{"formula": "Sr₃In₄Ga₂(010) surface", "sg": "C2/m, monoclinic", "case": "7.3 Å film", "xc": "r2SCAN", "E_surf [J m-2]": 0.74}
{"formula": "Pd3Cu2Au3", "sg": "Amm2", "xc": "PET-OMAD-S (machine-learned potential)", "isotropic aggregate VS [km s⁻¹]": 1.722, "elastic-constant Debye temperature TD [K]": 236.4}
{"formula": "Al₂B₅N₇", "sg": "R3m, rhombohedral", "case": "C-for-N substitution (CN) (site 4 of 7), 3.57% C", "xc": "PBEsol", "remark": "doubtful", "total magnetic moment per cell [Bohr magnetons]": 0.195, "largest atomic spin magnetic moment [Bohr magnetons]": 0.025}
{"formula": "ordered Mg₀.₂Cd₀.₂Zn₀.₆Te", "case": "(010)-cut slab, about 9 Å thick (on the ordered crystal's own axes), with S for the outermost Te", "xc": "HSE06", "electron affinity χ [eV]": 3.57}